- GaLi2PTe (space group No. 123), Se_P center, substitution level 1/5: PW91 DOS within ~0.4 eV of E_F 0.224 states/eV per atom
- SnSi4C5 (space group P3m1), B substituting for C (site 1 of 5), 5% B: PBE (remark: doubtful) total magnetization of the cell 0.245 μ_B, largest atomic spin magnetic moment 0.032 μ_B
- IrRu (space group No. 187): PBE DOS within ~0.4 eV of E_F 0.929 states/eV per atom
- Ge3Si5 (space group No. 25), Vac_Si^{×} center (site 5 of 5), 32-atom simulation cell: GFN1-xTB (tight binding) calculated electronic gap between occupied and empty levels 0.000 eV
- hexagonal lithium antimonide (space group No. 194): PBE0@PBE calculated bandgap energy 1.57 eV; vs experimental value: band gap 1.0 eV (α, Na3As type, thermal gap, approximate)
- Mo3WSe2Te6 (space group No. 156), Vac_Te^{×} center (site 3 of 6), 36-atom simulation cell: rev-vdW-DF2 calculated electronic gap between occupied and empty levels 0.037 eV
- GeSi2N4 (space group No. 160), Vac_N^{×} center (site 3 of 4), vs. pure elements, 28 atoms/cell: RPBE (remark: doubtful: it includes the strain energy of another functional's geometry) formation enthalpy 3.90 eV
- L21 InAu2Lu, Sc_Lu center, 25% Sc doping: PBE a-axis lattice constant 6.901 angstrom, mean distance between the dopant and its 8 nearest neighbours 2.938 angstrom, relative change in mean atomic volume -1.416 %